| Compound | System | Functional | Remark | A_iso(⁶⁹Ga) [MHz] | ⁶⁹Ga anisotropic hyperfine parameter b (A∥ = a + 2b) [MHz] |
|---|---|---|---|---|---|
| hexagonal gallium nitride | Mg_Ga–Fe_Ga center, charge 0, spin 2, about Cs symmetry, nucleus: Ga with 4 N at 1.91 to 1.98 Å, 3.21 Å from the atom with the most spin, mean of 2 alike | r2SCAN on HSE06 geometries | the isotropic part lacks core polarization; in a test radical the isotropic part was over 25% off the all-electron value | 11.6 | 1.09 |
| zinc-blende gallium phosphide | V_P–Si_Ga center, charge -1, spin 1/2, about C1 symmetry, nucleus: Ga with 3 P at 2.39 to 2.41 Å, with the most spin | PBEsol on HSE06 geometries | a lower, rearranged state exists; the isotropic part lacks core polarization | 1936 | 57.8 |